Computed values

| compound | symmetry | system | method | remark | result |
|---|---|---|---|---|---|
| interstitial Cl in amorphous InGaZnO4 (cooled at 3 K/ps) | - | - | hybrid DFT (HSE06) | a learned potential made the glass; not checked against measurements; a lower hop is often missed; one hop doesn't show how mobile it is | standard deviation over sites of the lowest single-hop barrier for Cl migration, charge -1 0.49 eV |
| tetragonal strontium titanate | - | substitutional Co on the Ti site (Co(Ti)), charge 0, spin 1/2, about C1 symmetry, nucleus: Co with 6 O at 1.82 to 1.95 Å, part of the defect and with the most spin | r2SCAN on HSE06 geometries | not checked against measurements; some of the distortion may be the host's own | CQ(⁵⁹Co) -144 MHz |
| unmodified titanium (0001) | - | ordered monolayer of the thiol C18H38S (R-SH → RS* + ½ H2, R = octadecyl), 3.85 × 10¹⁴ molecules/cm², 2 per cell | optB88-vdW on rev-vdW-DF2 geometries | this kind of calculation missed its lab check; r2SCAN+rVV10's magnetism here may be an artefact; such changes were mostly too negative; noisy by about 0.05 eV; without spin, though the layer may be magnetic | ΔWF upon coating -1.71 eV |
| vacuum-separated Hf0.5Zr0.5O2 (100) slab containing 6 cation planes and constructed from the non-centrosymmetric orthorhombic structure (space group Pca2_1) | - | c-axis polar, Hf and Zr planes alternating, (1×2) cell, no adsorbates, 1 Be substituted for Hf and 1 O vacancy in each 51 Å² cell, dopants in the cation layer just below the surface at the face of lower vacuum level before doping | one-shot HSE06 on r2SCAN+rVV10 orbitals and geometries | not checked against measurements; the doped film is only metastable | solution energy per Be, taking up wurtzite BeO and giving off monoclinic HfO2 1.227 eV per Be |
| Cl diffusion along the Σ13 (510)[001] symmetric tilt grain boundary in bcc Mo | - | - | DFT (r2SCAN) | this method missed its lab check | segregation energy relative to the most stable site in bulk Mo (negative = favourable) -2.56 eV |
| reaction Ru(Me-amd)2(CO)2* → Ru(CH3NC(CH3)NCH2)(Me-amd)(CO)2* + H* on Ru(0001) precovered with 10.1 H per nm² | - | 1.59 nm² cell, Me-amd: N,N'-dimethylacetamidinate | harmonic transition-state theory on rev-vdW-DF2 | this method missed its lab check on clean surfaces' barriers; a stray imaginary mode, so a lower structure may lie near; the search may have missed a lower arrangement of the layer; may be too fast, as any rise to the separated fragments isn't counted | log10 k_fwd (s⁻¹) at 200 °C 8.5; log10 k_fwd (s⁻¹) at 300 °C 9.4; log10 k_fwd (s⁻¹) at 400 °C 10.1 |
| cubic platinum (Pt) | Fm-3m | substitutional Be solute on the Pt site at a coherent (111) twin boundary | DFT (r2SCAN) | not checked against measurements | E_seg at the site nearest the fault plane, negative for binding 0.051 eV; segregation energy at the lowest-energy site near the fault (negative = bound) -0.025 eV |
| zincblende gallium arsenide | F-43m | Te–O defect pair (Te(As)–O(As)), charge +1, spin 1/2, about C1 symmetry, nucleus: Ga with 4 As at 2.45 Å, 4.05 Å from the atom with the most spin, the higher in isotropic coupling's size of 2 such | r2SCAN on HSE06 geometries | this charge is never the stable one | ∫(ρ↑ − ρ↓) dV over the atom's Voronoi cell 0.024 electrons |
| amorphous In-Ga oxide (In:Ga = 3:1) | - | O atom (bonded to 3 In and 1 Ga; to 2 In and 1 Ga without the defect; 2.56 Å from the defect) at an O vacancy holding two H (charge +2; as one H on metal and a hydroxyl; the missing O was bonded to 3 In and 1 Ga; nearest metals Ga at 2.0 Å, In at 2.1 Å, In at 2.2 Å, In at 2.4 Å and In at 3.6 Å) | DFT (r2SCAN) | not checked against measurements; a learned potential made the glass; without the cell's charged background, about 0.2 eV higher per unit of positive charge; with the core hole its sign may differ | initial-state O 1s core-level shift (CLS) from the mean O binding energy in the defect-free film 0.04 eV; initial-state contribution to the O 1s binding energy shift, referenced to the same atom with no defect present 0.35 eV |
| the reaction CoCl2* → CoCl* + Cl* on Al/Co-terminated CoAl(110) precovered with 6.6 CH3 per nm² | - | 0.91 nm² cell | r2SCAN+rVV10//rev-vdW-DF2 | this method puts whole depositions too far uphill; the energy of spin polarization is rev-vdW-DF2's; the layer rearranges into a higher form than its reference, and a lower one may exist; the slab's lower magnetic state isn't used; may be off by tenths of an eV, from the treatment of spin | reaction energy at infinite separation of the adsorbed species -0.36 eV |
| hydroxylated α-Al2O3(0001) slab carrying 15.3 bridging OH groups per square nanometer of surface | - | C atom (in C8H11O2Si; bonded to 3 H and O; one of 2 alike) of the adsorbed product of the step O-H* + SiPh(OMe)3 → O-SiPh(OMe)2* + MeOH, surface concentration Γ = 0.73 nm⁻² | r2SCAN ΔSCF on r2SCAN+rVV10 geometries | not checked against measurements; the product may have lower forms | initial-state part of the C 1s shift (relative to C bonded to 3 H and O in gaseous SiPh(OMe)3) -0.06 eV |
| clean m-HfO2(-111) | - | C atom (in C4H9O; bonded to O and 3 C) of reacted tBuOH (split into C4H9O (on Hf) and H (on O)), surface concentration Γ = 0.76 nm⁻² | PBEsol ΔSCF on r2SCAN+rVV10 geometries | its lab check passed, but had no case like this; other products may be lower | C 1s binding energy (referenced to the vacuum level of the adsorbate-free surface, calibrated to one measured line) 291.57 eV |
| hydrogen interstitial (H_i) in amorphous In-Si oxide with In:Si = 5:1 | - | 155-atom supercell, sample 3 | HISS | a learned potential made the glass; the activation energy is too high, to judge by measurements on In-Ga-Zn oxides | long-range Em from the lowest-energy site in the +1 charge state 1.54 eV |
| the reactant complex of the gas-phase silylation PtCl2(CO)2 + Si2Cl6 → Pt(SiCl3)Cl(CO)2 + SiCl4 | - | singlet | ωB97X-D3(BJ) | - | scissile Pt–Cl bond distance 2.29 Å; Mayer bond order of the reaction's scissile Pt–Cl bond 0.80; Si···Si separation for the bond broken by the reaction 2.31 Å; MBO(Si–Si), bond broken by the reaction 0.90; distance between the Pt and Si atoms that become bonded in the reaction 4.46 Å; MBO(Pt–Si) for the bond formed during the reaction 0.00 |
| bare Al(111) | - | surface Al atom (bonded to 9 Al, and to Al of the adsorbate; level with the adsorbate-free surface's top heavy atom; one of 2 alike) beside the adsorbed product of the step AlHMe2 → AlMe2* + H*, coverage 0.91 per nm² | PBEsol ΔSCF on r2SCAN+rVV10 geometries | its lab check passed, but had no case like this; the product may have lower forms | Al 2p3/2 core-level binding energy (CLBE, Fermi-level reference, aligned to one measured peak) 72.53 eV; ΔBE(Al 2p3/2) vs. the substrate peak -0.11 eV |
| β-Si3N4(0001) slab covered with 6.0 F/nm² and 6.0 NH/nm² | - | etch step (*N)2(*NH)SiF + COF2(g) → (*N)2SiF2 + *NH(COF) (COF2 breaking the Si-N back bond (to *NH)), periodic slab with a lateral area of 1.50 nm² | r2SCAN+rVV10 | this method missed its lab check on barriers | Ea (from the adsorbed state) 2.52 eV; transition-state energy minus the sum of the isolated reactant energies 2.14 eV; backward activation energy Ea,b 0.60 eV; overall energy barrier (largest rise from any state to a later one) 2.52 eV |
| rutile (titanium dioxide) | - | substitutional Mn on the Ti site (Mn(Ti)), charge -1, spin 2, about D2h symmetry, nucleus: O with 3 Ti at 1.95 Å, 4.55 Å from the atom with the most spin, mean of 2 alike | DD-PBE0 on HSE06 geometries | - | isotropic part of the ¹⁷O hyperfine tensor -0.22 MHz; ¹⁷O dipolar hyperfine coupling T (A∥ = a_iso + 2T) -0.20 MHz; electric quadrupole interaction constant eQV_zz/h of O-17 1.24 MHz; ∫(ρ↑ − ρ↓) dV over the atom's Voronoi cell 0.003 electrons |
| single Co adatom on the Cu_0.75Pt_0.25 top layer of Cu(100) | - | - | RPBE | not checked against measurements; the added element's arrangement is assumed | minimum activation energy for surface diffusion by hopping 0.677 eV; exchange-mechanism migration barrier of the adatom at the surface 0.768 eV |
| amorphous In-Zn oxide (In:Zn = 2:1) | - | O atom (bonded to 3 In and 1 Zn; to 2 In and 2 Zn without the defect; 2.67 Å from the defect) at interstitial H (charge -1; as H on metal; nearest metals Zn at 1.6 Å, Zn at 2.2 Å, Zn at 2.7 Å, In at 2.8 Å and Zn at 3.0 Å) | LAK on r2SCAN geometries | such values missed their lab check; a learned potential made the glass; usually not the lowest form at this charge; includes a lasting rearrangement of the glass | nuclear quadrupole coupling constant C_Q of ¹⁷O 2.54 MHz |
| In-Ga-Zn oxide (amorphous, 1:3:2 metal atomic ratio) | - | O atom (neighbours Ga at 1.84 Å (which has 3 O), Ga at 1.88 Å (4 O), Zn at 2.02 Å (4 O); 3.26 Å from the defect) at an O vacancy with one H 3.9 Å away (charge 0; as H on metal; the missing O was bonded to 2 Ga and 1 Zn; the metals nearest to the vacant site are Zn at 1.4 Å, Ga at 1.9 Å, Ga at 2.3 Å, Zn at 3.1 Å and Zn at 3.7 Å) | HSE06 on r2SCAN geometries | a learned potential made the glass; this form is never the stable one in HSE06 | local s spin magnetization inside the PAW sphere 0.004 electrons; p spin population ρp inside the atom's PAW sphere 0.051 electrons |
| the reaction Hf(N(CH3)2)4(NH3)* → Hf(HN(CH3)2)(N(CH3)2)3(NH2)* on Hf/N-terminated HfN(100) | - | - | RPBE//rev-vdW-DF2 | this method puts whole depositions too far uphill | reaction energy at infinite separation of the adsorbed species -1.02 eV |
| gas-phase oxygen transfer Rh(hfac)(CO)2 + N2O → RhO(hfac)(CO)2 + N2 | - | hfac: hexafluoroacetylacetonate | ωB97M-V//ωB97X-D3(BJ) | this method missed its lab check on activation energies; a far lower saddle may exist | H(TS) − H(separated reactants) at 298 K on the triplet (S = 1) surface 215.1 kJ mol⁻¹ |
| c-silicon | - | Ga–Al defect pair (Ga(Si)–Al(Si)), net spin moment: 1 μB for charge -1, 0 μB for charge -2 | DD-r2SCAN | the pair isn't bound at some charges | ΔQ in the one-dimensional configuration coordinate diagram (-1/-2) 1.59 amu^½ Å; maximum ionic displacement between the -1 and -2 charge states 0.13 Å |
| cubic indium oxide | - | N–Ga defect pair (N(O)–Ga(In)), charge 0, spin 1/2, on the In site with 6 O at a mean 2.19 Å, about C1 symmetry, nucleus: O with 3 In at 2.10 to 2.20 Å and 1 Ga at 2.25 Å, 2.69 Å from the atom with the most spin | hybrid DFT (HSE06) | - | isotropic part of the ¹⁷O hyperfine tensor -24.4 MHz; ¹⁷O dipolar hyperfine coupling T (A∥ = a_iso + 2T) -12.6 MHz; electric quadrupole interaction constant eQV_zz/h of O-17 -2.52 MHz; quadrupole asymmetry parameter 0.85; ∫(ρ↑ − ρ↓) dV over the atom's Voronoi cell 0.070 electrons; integrated s spin density inside the atomic PAW sphere 0.003 electrons |
| monoclinic zirconia | - | Ge–Ge defect pair (Ge(Zr)–Ge(Zr)), charge +1, spin 1/2, about Ci symmetry, nucleus: Ge with 5 O at 1.82 to 1.96 Å, part of the defect, 1.85 Å from the atom with the most spin, mean of 2 alike | r2SCAN on HSE06 geometries | - | ∫(ρ↑ − ρ↓) dV over the atom's Voronoi cell -0.009 electrons |
| reaction cyclo[CCHCHCHCH]* → CHCHCHCHC* on Al/Cu-terminated θ-CuAl2(101) | - | - | optB88-vdW//rev-vdW-DF2 | the same calculation in rev-vdW-DF2 missed its lab check | activation energy (Ea) relative to the adsorbed reactant state 1.71 eV |
| tetragonal Hf0.5Zr0.5O2:Mg,Ta (P42/nmc, 6.25% Mg and 12.5% Ta relative to all cations) | - | unstressed, disorder represented by a single Hf13Zr13Ta4Mg2O64 quasirandom cell | r2SCAN+rVV10 | the tetragonal cell is distorted, and is tetragonal only on average | mean net Bader charge of Ta 3.04 e; mean net Bader charge of Hf 2.73 e; mean net Bader charge of Zr 2.70 e; mean net Bader charge of Mg 1.77 e; mean net Bader charge of O -1.35 e |
| the second intermediate in the aqueous cleavage of the Ge-O bond of Ge(OH)F2-OSiH3 (a cluster model of SiGe's oxide) by OH⁻ | - | 3 further explicit waters, etchant at 1 mol/L, associative path; at this point: adduct | B3LYP-D4/C-PCM | - | Ge–O distance to the leaving group 1.787 Å |
| wurtzite gallium nitride | - | substitutional Be on the Ga site (Be(Ga)), charge 0, spin 1/2, about C3v symmetry, nucleus: Ga with 4 N at 1.94 to 1.95 Å, 4.37 Å from the atom with the most spin, mean of 6 alike | r2SCAN on HSE06 geometries | the isotropic part lacks core polarization; in a test radical the isotropic part was over 25% off the all-electron value | Fermi contact term for ⁶⁹Ga -8.73 MHz; ⁶⁹Ga anisotropic hyperfine parameter b (A∥ = a + 2b) 0.85 MHz |
| Sn segregated to the Σ3 (111)[1-10] symmetric tilt GB in body-centred cubic W | - | on W sites, solute coverage 1.44 atoms/nm² | LAK + Landauer transport | the same calculation in r2SCAN missed its lab check on pure metals' clean boundaries; the functionals differ widely on the added resistance; may not be converged | impurity-induced excess boundary resistance (resistance × area) 0.1 fΩ m²; ASR (area-specific resistance) 1.77 fΩ m²; mean probability of electron backscattering at the interface 56.6 %; Landauer conductance divided by cross-sectional area 0.3197 ×10¹⁵ S/m² |
| tetragonal ZrO2:Y,Mo (P42/nmc, 6.25% Y and 3.12% Mo relative to all cations) | - | unstressed, disorder represented by a single Zr29Y2MoO64 quasirandom cell | DFT (LDA) | not checked against measurements | pseudocubic short-axis length 5.052 Å; pseudocubic lattice parameter bpc, with apc ≤ bpc ≤ cpc 5.052 Å; longest pseudocubic axis 5.108 Å |
| zincblende Ge0.5Si0.5 | F-43m | substitutional Co on the Si site (Co(Si)), ordered approximant, 1×10²⁶ neutral defects/m³, unpaired electrons per defect: 1 | r2SCAN + T-matrix and Boltzmann transport | this method missed its lab check; leaves out scattering by the defect's spin or reorientation; rough, as its electronic state depends on the k-points; the real, disordered material conducts heat much less well | κL reduction at 300 K 76 %; defect-induced thermal resistivity at 300 K 25 m K/kW |